Simulation summary

Task: estimate the r²SCAN result for tetragonal In2Ga2Sb3As [P4mm].
Answer: density 6.593 g/cm³, mean distance to the nearest neighbour 2.820 Å, lattice constant a 5.654 Å, lattice constant c 6.375 Å, mean distance from Sb to its 5 nearest neighbours 2.921 Å and mean distance from As to its 5 nearest neighbours 2.793 Å

Task: estimate the GGA-PBEsol result for La2Zn2AsSbO2 [P4mm].
Answer: elastic constant C44 26.59 GPa, Poisson's ratio (Hill average) 0.285, longitudinal speed of sound in a polycrystal 4.175 km/s, transverse speed of sound in a polycrystal 2.291 km/s and elastic Debye temperature 282.5 K